## 2H-SiC, (10-10) surface, d_slab = 8.0 Å, hydrogen termination
DFT (PBEsol) results
centre-to-centre vertical distance between the film's highest and lowest atoms other than hydrogen: 6.171 angstrom
d_min (non-H atoms only): 1.873 angstrom

## zinc-blende SiGe (F-43m), (110) surface, 7.8 Å film, hydrogen-capped
DFT (PBEsol) results
centre-to-centre vertical distance between the film's highest and lowest atoms other than hydrogen: 5.841 angstrom
d_min (non-H atoms only): 2.390 angstrom

## Ge3Sn (P3m1), (11-20) surface, 6.2 Å film, hydrogen-capped
r2SCAN meta-GGA results
centre-to-centre vertical distance between the film's highest and lowest atoms other than hydrogen: 4.270 angstrom
d_min (non-H atoms only): 2.448 angstrom

## diamond-cubic Ge (Fd-3m), (001) surface, 7.2 Å film, hydrogen-capped
DFT (PBE) results
centre-to-centre vertical distance between the film's highest and lowest atoms other than hydrogen: 5.640 angstrom
d_min (non-H atoms only): 2.468 angstrom

## SnGeSi4 (Imm2), (010) surface, d_slab = 6.0 Å, hydrogen termination
r2SCAN meta-GGA results
centre-to-centre vertical distance between the film's highest and lowest atoms other than hydrogen: 4.209 angstrom
d_min (non-H atoms only): 2.371 angstrom

## SnSi3 (R3m), (11-20) surface, d_slab = 8.1 Å, hydrogen termination
DFT (PBEsol) results
centre-to-centre vertical distance between the film's highest and lowest atoms other than hydrogen: 6.318 angstrom
d_min (non-H atoms only): 2.348 angstrom

## SnSi2 (I41/amd), (100) surface, d_slab = 4.1 Å, hydrogen termination
DFT (PBEsol) results
centre-to-centre vertical distance between the film's highest and lowest atoms other than hydrogen: 2.212 angstrom
d_min (non-H atoms only): 2.328 angstrom

## wurtzite SnC, (10-10) surface, d_slab = 9.2 Å, hydrogen termination
DFT (PBEsol) results
centre-to-centre vertical distance between the film's highest and lowest atoms other than hydrogen: 7.157 angstrom
d_min (non-H atoms only): 2.157 angstrom

## GeSiC2 (R3m), (11-20) surface, d_slab = 6.3 Å, hydrogen termination
DFT (PBEsol) results
centre-to-centre vertical distance between the film's highest and lowest atoms other than hydrogen: 4.806 angstrom
d_min (non-H atoms only): 1.870 angstrom

## GeSi3 (Pmn21), (010) surface, d_slab = 7.8 Å, hydrogen termination
DFT (PBEsol) results
centre-to-centre vertical distance between the film's highest and lowest atoms other than hydrogen: 5.743 angstrom
d_min (non-H atoms only): 2.345 angstrom

## Sn2GeSi (R3m), (11-20) surface, d_slab = 6.3 Å, hydrogen termination
DFT-LDA results
centre-to-centre vertical distance between the film's highest and lowest atoms other than hydrogen: 4.517 angstrom
d_min (non-H atoms only): 2.399 angstrom

## SnSi2Ge3 (Pmn21), (100) surface, 4.0 Å film, hydrogen-capped
r2SCAN meta-GGA results
centre-to-centre vertical distance between the film's highest and lowest atoms other than hydrogen: 2.254 angstrom
d_min (non-H atoms only): 2.378 angstrom

## Sn (P63/mmc), (0001) surface, 15.4 Å film, hydrogen-capped
DFT (PBE) results
centre-to-centre vertical distance between the film's highest and lowest atoms other than hydrogen: 12.34 angstrom
d_min (non-H atoms only): 2.860 angstrom

## diamond cubic Si, (111) surface, d_slab = 15.8 Å, hydrogen termination
DFT (PBE) results
centre-to-centre vertical distance between the film's highest and lowest atoms other than hydrogen: 13.35 angstrom
d_min (non-H atoms only): 2.358 angstrom

## Ge3Si (Imm2), (010) surface, d_slab = 19.6 Å, hydrogen termination
r2SCAN meta-GGA results
centre-to-centre vertical distance between the film's highest and lowest atoms other than hydrogen: 17.08 angstrom
d_min (non-H atoms only): 2.371 angstrom

## SnGe (P-6m2), (0001) surface, d_slab = 7.2 Å, hydrogen termination
DFT (PBE) results
centre-to-centre vertical distance between the film's highest and lowest atoms other than hydrogen: 4.223 angstrom
d_min (non-H atoms only): 2.503 angstrom

## Si3Ge2Sn (Imm2), (100) surface, d_slab = 4.0 Å, hydrogen termination
DFT (PBEsol) results
centre-to-centre vertical distance between the film's highest and lowest atoms other than hydrogen: 2.133 angstrom
d_min (non-H atoms only): 2.373 angstrom

## Ge2Sn (P-3m1), (11-20) surface, 6.3 Å film, hydrogen-capped
DFT (PBEsol) results
centre-to-centre vertical distance between the film's highest and lowest atoms other than hydrogen: 4.297 angstrom
d_min (non-H atoms only): 2.445 angstrom

## SnSiGe2 (R3m), (11-20) surface, d_slab = 8.4 Å, hydrogen termination
DFT (PBE) results
centre-to-centre vertical distance between the film's highest and lowest atoms other than hydrogen: 6.492 angstrom
d_min (non-H atoms only): 2.418 angstrom

## Si2GeSn (P3m1), (11-20) surface, d_slab = 4.1 Å, hydrogen termination
DFT (PBE) results
centre-to-centre vertical distance between the film's highest and lowest atoms other than hydrogen: 2.197 angstrom
d_min (non-H atoms only): 2.355 angstrom

## Ge2Si (Imma), (100) surface, d_slab = 5.9 Å, hydrogen termination
r2SCAN meta-GGA results
centre-to-centre vertical distance between the film's highest and lowest atoms other than hydrogen: 3.920 angstrom
d_min (non-H atoms only): 2.343 angstrom